Calculated properties

## the aqueous cleavage of the Si-N bond of Si(NH2)3-NH2 (a cluster model of silicon nitride) by HF2⁻, 3 further explicit waters, etchant at 1 mol/L, an alternative to the lowest path found, associative path
ωB97M-V/SMD//B3LYP-D4 results
remark: this method missed its lab check; ωB97M-V's Si-N barriers are far below those from measured etch rates
largest free energy barrier at 25 °C measured from the reactants or any preceding minimum: 41.4 kJ mol⁻¹

## the aqueous cleavage of the Si-H bond of Si-H on the dimer of a nine-atom cage cut from Si(100) and capped with H (a cluster model of silicon) by OH⁻, 3 further explicit waters, etchant at 1 mol/L, associative path
PBE0-D3(BJ)/SMD//B3LYP-D4 results
remark: this method missed its lab check
largest free energy barrier at 25 °C measured from the reactants or any preceding minimum: 70.4 kJ mol⁻¹
per-bond log10 TST rate (rate in s⁻¹) for 1 M etchant at T = 25 °C: 0.5

## the aqueous oxidation of the Si-H bond of Si(SiH3)(SnH3)(OH)-H (a cluster model of SiGeSn) by peracetic acid, 3 further explicit waters, etchant at 1 mol/L, an alternative to the lowest path found, one-step oxidation
r2SCAN-D4/SMD//B3LYP-D4 results
remark: this method missed its lab check
largest free energy barrier at 25 °C measured from the reactants or any preceding minimum: 62.7 kJ mol⁻¹

## the aqueous cleavage of the Si-N bond of Si(NHSiH3)F2-NHSiH3 (a cluster model of silicon nitride) by HF with H3O⁺, 3 further explicit waters, etchant at 1 mol/L, its parts already together, an alternative to the lowest path found, associative path
ωB97M-V/C-PCM//B3LYP-D4 results
remark: this method missed its lab check; ωB97M-V's Si-N barriers are far below those from measured etch rates
largest free energy barrier at 25 °C measured from the reactants or any preceding minimum: 59.0 kJ mol⁻¹